[r²SCAN] amorphous multicomponent oxide with In, Ga and Zn cations in a mole ratio of 1:4:1, O atom (bonded to 1 In and 2 Ga at 1.85 to 2.14 Å), defect-free, melt-quenched sample 1 (remark: such values missed their lab check; a learned potential made the glass): NQCC C_Q for ¹⁷O = 5.81 MHz, EFG tensor asymmetry = 0.32
[LAK on r2SCAN geometries] amorphous InGaZnO4 of low density (5.53 g/cm³), O atom (bonded to 3 In and 1 Zn; 3.16 Å from the defect) at an O vacancy holding two H (charge 0; as two H on metals; the missing O was bonded to 3 In and 1 Ga; nearest metals Ga at 1.9 Å, In at 2.3 Å, In at 2.4 Å, In at 2.8 Å and In at 3.6 Å) (remark: such values missed their lab check; a learned potential made the glass; includes a lasting rearrangement of the glass): NQCC C_Q for ¹⁷O = -1.66 MHz
[r²SCAN] amorphous multicomponent oxide with In, Ga and Zn cations in a mole ratio of 1:1:4, O atom (bonded to 1 Ga and 3 Zn; 2.81 Å from the defect) at interstitial H (charge -1; as H on metal; nearest metals Ga at 1.5 Å, Ga at 2.3 Å, Zn at 2.5 Å, Zn at 3.0 Å and Ga at 3.1 Å) (remark: such values missed their lab check; a learned potential made the glass; usually not the lowest form at this charge): NQCC C_Q for ¹⁷O = -2.27 MHz, EFG tensor asymmetry = 0.37
[r²SCAN] amorphous In-Ga-Zn oxide (In:Ga:Zn = 1:2:1), O atom (bonded to 3 Ga at 1.82 to 2.00 Å), defect-free, quenched sample 3 (remark: such values missed their lab check; a learned potential made the glass): NQCC C_Q for ¹⁷O = 5.52 MHz, EFG tensor asymmetry = 0.23